β-silicon nitride, potassium incorporated on the silicon sublattice, q = -3, off-site relaxation to a geometry resembling K_i + neighboring vacancy by GGA-PBEsol (remark: its small supercell probably lowers the symmetry; rough, as a distortion around the defect is nearly unstable) => minimum principal value of the onsite force-constant tensor Φ_ii of the potassium atom 2.9 eV/Å², on-site IFC of K (intermediate axis) 7.3 eV/Å², on-site force constant of K along the stiffest direction 14.5 eV/Å²